Computed values

Q: What does SevenNet-0 (machine-learned potential) give for Fe2Co3Ni3 (P4mm)?
A: The shear modulus (Hill average) is 44.10 GPa, the Young's modulus (Hill average) is 120.7 GPa, the elastic constant C11 is 185.3 GPa, the elastic constant C12 is 142.3 GPa, the elastic constant C13 is 137.4 GPa and the elastic constant C33 is 174.9 GPa.

Task: estimate the PBE result for InAl2NP2 (P3m1) (remark: doubtful).
Answer: shear modulus (Hill average) 34.74 GPa, Young's modulus (Hill average) 91.77 GPa, elastic constant C11 120.5 GPa, elastic constant C12 66.82 GPa, elastic constant C13 51.18 GPa and elastic constant C33 198.2 GPa

Q: What does r2SCAN give for ordered Cd0.5Zn0.5Se (P3m1)?
A: The shear modulus (Hill average) is 20.34 GPa, the Young's modulus (Hill average) is 54.46 GPa, the elastic constant C11 is 81.69 GPa, the elastic constant C12 is 43.51 GPa and the elastic constant C13 is 37.72 GPa.

Q: What does PET-OMat-S (machine-learned potential) give for the Sc-Zn compound Sc3Zn (Pm-3m)?
A: The shear modulus (Hill average) is 30.70 GPa, the Young's modulus (Hill average) is 77.80 GPa, the elastic constant C11 is 83.67 GPa, the elastic constant C12 is 41.72 GPa, the elastic constant C44 is 39.62 GPa and the Poisson's ratio (Hill average) is 0.267.

Q: What does PET-OMat-S (machine-learned potential) give for TaW2CN2 (P3m1)?
A: The shear modulus (Hill average) is 193.4 GPa, the Young's modulus (Hill average) is 490.0 GPa, the elastic constant C11 is 627.6 GPa, the elastic constant C12 is 208.1 GPa, the elastic constant C13 is 195.8 GPa and the elastic constant C33 is 697.9 GPa.

Q: What does SevenNet-0 (machine-learned potential) give for HfZr4C2P3 (R-3m)?
A: The shear modulus (Hill average) is 81.44 GPa, the Young's modulus (Hill average) is 206.9 GPa, the elastic constant C11 is 256.8 GPa, the elastic constant C12 is 89.38 GPa, the elastic constant C13 is 112.6 GPa and the elastic constant C33 is 211.7 GPa.

Task: estimate the PET-OMat-S (machine-learned potential) result for B2NP (P3m1).
Answer: shear modulus (Hill average) 179.3 GPa, Young's modulus (Hill average) 418.4 GPa, elastic constant C11 424.3 GPa, elastic constant C12 75.97 GPa, elastic constant C13 75.18 GPa and elastic constant C33 603.0 GPa

Q: What does PBEsol give for cubic ZrO2 (Fm-3m)?
A: The shear modulus (Hill average) is 110.3 GPa, the Young's modulus (Hill average) is 289.1 GPa, the elastic constant C11 is 548.9 GPa, the elastic constant C12 is 107.2 GPa and the elastic constant C44 is 66.51 GPa.
Experimentally, it has a Young's modulus of 210 GPa (cubic), a C11 of 410 GPa (cubic, single crystal, Y2O3-stabilised, 4-20 wt% Y2O3), a C12 of 110 GPa (cubic, single crystal, Y2O3-stabilised, 4-20 wt% Y2O3) and a C44 of 60 GPa (cubic, single crystal, Y2O3-stabilised, 4-20 wt% Y2O3). Experimentally, ZrO2 (monoclinic, P21/c) has a shear modulus of 97 GPa (polycrystal, extrapolated to zero porosity).

Task: estimate the PET-OMat-S (machine-learned potential) result for calcium iron cobalt oxide (Ca2FeCoO6) (Fm-3m).
Answer: shear modulus (Hill average) 55.33 GPa, Young's modulus (Hill average) 145.6 GPa, elastic constant C11 177.8 GPa, elastic constant C12 108.6 GPa, elastic constant C44 75.78 GPa and Poisson's ratio (Hill average) 0.316

Q: What does PET-OMat-S (machine-learned potential) give for the Mn-Fe-Pt-Ni compound MnFePt2Ni4 (Pmmm)?
A: The shear modulus (Hill average) is 94.95 GPa, the Young's modulus (Hill average) is 236.8 GPa, the Poisson's ratio (Hill average) is 0.247, the longitudinal speed of sound in a polycrystal is 4.812 km/s, the transverse speed of sound in a polycrystal is 2.791 km/s and the elastic Debye temperature is 397.0 K.

Q: What does PET-OMat-S (machine-learned potential) give for In3Al3PAs5 (P3m1)?
A: The shear modulus (Hill average) is 31.66 GPa, the Young's modulus (Hill average) is 80.35 GPa, the elastic constant C11 is 102.1 GPa, the elastic constant C12 is 40.45 GPa, the elastic constant C13 is 28.96 GPa and the elastic constant C33 is 121.0 GPa.

Task: estimate the PET-OMAD-S (machine-learned potential) result for yttrium tantalum boride (YTaB4) (Pmmm).
Answer: shear modulus (Hill average) 187.2 GPa, Young's modulus (Hill average) 436.3 GPa, Poisson's ratio (Hill average) 0.166, longitudinal speed of sound in a polycrystal 7.406 km/s, transverse speed of sound in a polycrystal 4.689 km/s and elastic Debye temperature 708.6 K

Task: estimate the MACE-MPA-0 (machine-learned potential) result for VCo3GeSi3 (R3).
Answer: shear modulus (Hill average) 90.30 GPa, Young's modulus (Hill average) 234.5 GPa, elastic constant C11 316.1 GPa, elastic constant C12 136.5 GPa, elastic constant C13 133.0 GPa and elastic constant C33 310.8 GPa

Task: estimate the PET-OMat-S (machine-learned potential) result for indium gallium antimonide (In2GaSb3) (Imm2).
Answer: shear modulus (Hill average) 19.37 GPa, Young's modulus (Hill average) 49.59 GPa, Poisson's ratio (Hill average) 0.280, Vickers hardness (empirical estimate) 2.924 GPa, longitudinal speed of sound in a polycrystal 3.437 km/s and transverse speed of sound in a polycrystal 1.899 km/s

Q: What does MACE-MPA-0+D3(BJ) (machine-learned potential) give for MgZn4O5 (C2/m)?
A: The shear modulus (Hill average) is 77.68 GPa, the Young's modulus (Hill average) is 204.4 GPa, the Poisson's ratio (Hill average) is 0.316, the longitudinal speed of sound in a polycrystal is 6.833 km/s, the transverse speed of sound in a polycrystal is 3.547 km/s and the elastic Debye temperature is 551.6 K.

Task: estimate the Stillinger-Weber (force field) result for HgCd3S2Te2 (P3m1).
Answer: shear modulus (Hill average) 23.59 GPa, Young's modulus (Hill average) 60.88 GPa, elastic constant C11 76.18 GPa, elastic constant C12 31.46 GPa, elastic constant C13 32.31 GPa and elastic constant C33 92.91 GPa

Q: What does PET-OMat-S (machine-learned potential) give for WGe (P-6m2)?
A: The shear modulus (Hill average) is 78.19 GPa, the Young's modulus (Hill average) is 208.3 GPa, the elastic constant C11 is 245.3 GPa, the elastic constant C12 is 162.1 GPa, the elastic constant C13 is 186.6 GPa and the elastic constant C33 is 335.4 GPa.

Task: estimate the PBE result for LiGaTe2 (R3m) (on the lattice of LiInTe2) (remark: doubtful).
Answer: shear modulus (Hill average) 6.75 GPa, Young's modulus (Hill average) 17.28 GPa, elastic constant C11 29.01 GPa, elastic constant C12 18.79 GPa, elastic constant C13 4.33 GPa and elastic constant C33 16.45 GPa

Task: estimate the PET-OMat-S (machine-learned potential) result for TaNbP2 (C2).
Answer: shear modulus (Hill average) 111.2 GPa and Young's modulus (Hill average) 280.9 GPa

Task: estimate the MACE-MPA-0 (machine-learned potential) result for lanthanum titanium niobium oxide (La2TiNbO7) (Ama2).
Answer: shear modulus (Hill average) 43.74 GPa, Young's modulus (Hill average) 114.1 GPa, Poisson's ratio (Hill average) 0.305, longitudinal speed of sound in a polycrystal 5.308 km/s, transverse speed of sound in a polycrystal 2.813 km/s and elastic Debye temperature 383.9 K

Task: estimate the PBE result for yttrium scandium nitride (YSc2N3) (P-3m1) (remark: doubtful).
Answer: shear modulus (Hill average) 134.3 GPa, Young's modulus (Hill average) 322.9 GPa, elastic constant C11 361.4 GPa, elastic constant C12 94.16 GPa, elastic constant C13 84.56 GPa and elastic constant C33 376.2 GPa

Q: What does MACE-MPA-0 (machine-learned potential) give for the Ca-Mg-Nd compound CaMg4Nd (F-43m) (remark: not the ground state)?
A: The shear modulus (Hill average) is 20.42 GPa, the Young's modulus (Hill average) is 50.48 GPa, the elastic constant C11 is 55.32 GPa, the elastic constant C12 is 20.22 GPa and the elastic constant C44 is 22.58 GPa.

Task: estimate the PET-OMat-S (machine-learned potential) result for VTi2MoSi8 (P4/mmm).
Answer: shear modulus (Hill average) 87.96 GPa, Young's modulus (Hill average) 221.7 GPa, elastic constant C11 203.6 GPa, elastic constant C12 166.2 GPa, elastic constant C13 90.79 GPa and elastic constant C33 285.6 GPa

Q: What does MACE-MPA-0+D3(BJ) (machine-learned potential) give for magnesium cadmium zinc oxide (MgCdZn2O4) (R3m)?
A: The shear modulus (Hill average) is 31.61 GPa, the Young's modulus (Hill average) is 86.99 GPa, the elastic constant C11 is 170.7 GPa, the elastic constant C12 is 87.15 GPa, the elastic constant C13 is 83.55 GPa and the elastic constant C33 is 205.6 GPa.

Q: What does PET-OMat-S (machine-learned potential) give for Hg3S2Se (Imm2)?
A: The shear modulus (Hill average) is 15.91 GPa, the Young's modulus (Hill average) is 42.80 GPa, the Poisson's ratio (Hill average) is 0.345, the longitudinal speed of sound in a polycrystal is 3.034 km/s, the transverse speed of sound in a polycrystal is 1.475 km/s and the elastic Debye temperature is 162.1 K.

Task: estimate the MACE-MPA-0 (machine-learned potential) result for lanthanum yttrium aluminum oxide (LaYAl2O6) (P-3m1).
Answer: shear modulus (Hill average) 35.35 GPa, Young's modulus (Hill average) 98.24 GPa, elastic constant C11 149.6 GPa, elastic constant C12 137.7 GPa, elastic constant C13 133.7 GPa and elastic constant C33 268.8 GPa

Q: What does GFN1-xTB (tight binding) give for titanium nitride (TiN)?
A: The shear modulus (Hill average) is 103.6 GPa, the Young's modulus (Hill average) is 271.4 GPa, the elastic constant C11 is 376.9 GPa, the elastic constant C12 is 167.8 GPa, the elastic constant C44 is 103.0 GPa and the Poisson's ratio (Hill average) is 0.309.
As measured, TiN (Fm-3m) has a shear modulus of 192 GPa (cubic), a Young's modulus of 345 GPa, a C11 of 625 GPa (cubic), a C12 of 165 GPa (cubic), a C44 of 163 GPa (cubic) and a Poisson's ratio of 0.19 (cubic).

Q: What does PBE give for indium aluminum arsenide (In2AlAs3) (I-4m2)?
A: The shear modulus (Hill average) is 29.27 GPa, the Young's modulus (Hill average) is 74.42 GPa, the elastic constant C11 is 99.96 GPa, the elastic constant C12 is 22.64 GPa, the elastic constant C13 is 40.95 GPa and the elastic constant C33 is 79.21 GPa.

Task: estimate the PET-OMAD-S (machine-learned potential) result for the Ag-In-Bi compound AgInBi2 (Immm).
Answer: shear modulus (Hill average) 11.92 GPa, Young's modulus (Hill average) 33.38 GPa, Poisson's ratio (Hill average) 0.401, longitudinal speed of sound in a polycrystal 2.696 km/s, transverse speed of sound in a polycrystal 1.097 km/s and elastic Debye temperature 123.5 K

Task: estimate the MACE-MPA-0 (machine-learned potential) result for Zn4SSeTe2 (R3m).
Answer: shear modulus (Hill average) 20.70 GPa, Young's modulus (Hill average) 54.15 GPa, elastic constant C11 78.81 GPa, elastic constant C12 32.91 GPa, elastic constant C13 26.22 GPa and elastic constant C33 95.12 GPa

Q: What does PET-OMAD-S (machine-learned potential) give for calcium zinc tungsten oxide (CaZnW2O8) (P2)?
A: The shear modulus (Hill average) is 29.10 GPa, the Young's modulus (Hill average) is 80.46 GPa, the Poisson's ratio (Hill average) is 0.383, the longitudinal speed of sound in a polycrystal is 4.689 km/s, the transverse speed of sound in a polycrystal is 2.044 km/s and the elastic Debye temperature is 300.6 K.

Task: estimate the PET-OMAD-S (machine-learned potential) result for AlGaN2 (P3m1).
Answer: shear modulus (Hill average) 106.2 GPa, Young's modulus (Hill average) 268.4 GPa, elastic constant C11 347.2 GPa, elastic constant C12 130.8 GPa, elastic constant C13 94.89 GPa and elastic constant C33 362.9 GPa